Computed values

Task: estimate the TM result for the neutral point defect C(i) in B4ScY (No. 191) (cell size N_atoms = 24).
Answer: density of states within about 0.4 eV of the Fermi level 0.283 states/eV per atom